Simulation summary

Task: estimate the DFT-LDA result for polar o-ZrO2 co-doped on the cation sublattice with In (3.12%) and Nb (3.12%) (no applied stress, one SQS realization with cell contents Zr30InNbO64) (remark: not checked against measurements).
Answer: arithmetic mean of the Voigt and Reuss bulk moduli 221 GPa and arithmetic mean of the Voigt and Reuss shear moduli 108 GPa

Q: What does r2SCAN+rVV10 give for P42/nmc-phase Hf0.5Zr0.5O2 whose cation sites are 18.8% Yb and whose O sites are 4.69% vacant, the vacancies compensating the dopant (no applied stress, one SQS realization with cell contents Hf13Zr13Yb6O61) (remark: not checked against measurements; nearer to cubic than to tetragonal)?
A: The arithmetic mean of the Voigt and Reuss bulk moduli is 194 GPa and the arithmetic mean of the Voigt and Reuss shear moduli is 70 GPa.

Task: estimate the r2SCAN+rVV10 result for La-Mo co-doped m-ZrO2 (P21/c), 6.25 cat% La and 3.12 cat% Mo (no applied stress, one SQS realization with cell contents Zr29La2MoO64) (remark: not checked against measurements).
Answer: arithmetic mean of the Voigt and Reuss bulk moduli 140 GPa and arithmetic mean of the Voigt and Reuss shear moduli 82 GPa

Task: estimate the r2SCAN+rVV10 result for nickel-doped ZrO2, monoclinic P21/c polymorph, 6.25% cation-site substitution, 3.12% of O sites vacant as compensation (no applied stress, one SQS realization with cell contents Zr30Ni2O62) (remark: not checked against measurements).
Answer: arithmetic mean of the Voigt and Reuss bulk moduli 181 GPa and arithmetic mean of the Voigt and Reuss shear moduli 85 GPa

Task: estimate the r2SCAN+rVV10 result for polar orthorhombic (Pca21) Hf0.5Zr0.5O2 with Y on 6.25% of the cation sites and compensating vacancies on 1.56% of the O sites (no applied stress, one SQS realization with cell contents Hf15Zr15Y2O63) (remark: not checked against measurements).
Answer: arithmetic mean of the Voigt and Reuss bulk moduli 214 GPa and arithmetic mean of the Voigt and Reuss shear moduli 105 GPa

Task: estimate the r2SCAN+rVV10 result for Hf0.5Zr0.5O2 in the polar orthorhombic Pca2_1 structure doped with Si at 6.25% of cation sites and containing uncompensated O vacancies at 3.12% of O sites (no applied stress, one SQS realization with cell contents Hf15Zr15Si2O62) (remark: not checked against measurements; the polar phase is strongly distorted; uncertain, as one strain is very soft).
Answer: arithmetic mean of the Voigt and Reuss bulk moduli 194 GPa and arithmetic mean of the Voigt and Reuss shear moduli 81 GPa

Q: What does GGA-PBEsol give for HfO2 in the polar orthorhombic Pca2_1 structure doped with Si at 6.25% of cation sites and containing uncompensated O vacancies at 3.12% of O sites (no applied stress, one SQS realization with cell contents Hf30Si2O62) (remark: not checked against measurements)?
A: The arithmetic mean of the Voigt and Reuss bulk moduli is 210 GPa and the arithmetic mean of the Voigt and Reuss shear moduli is 99 GPa.

Task: estimate the GGA-PBEsol result for polar o-Hf0.5Zr0.5O2 co-doped on the cation sublattice with Gd (12.5%) and Nb (12.5%) (no applied stress, one SQS realization with cell contents Hf12Zr12Gd4Nb4O64) (remark: not checked against measurements; uncertain, as one strain is very soft).
Answer: arithmetic mean of the Voigt and Reuss bulk moduli 189 GPa and arithmetic mean of the Voigt and Reuss shear moduli 96 GPa